DFT results

Compound  Symmetry  Method  Cell volume per atom [A^3/atom]
monoclinic Bi₂Ag₂S₃Te₃  Cm  vdW-DF2  34.0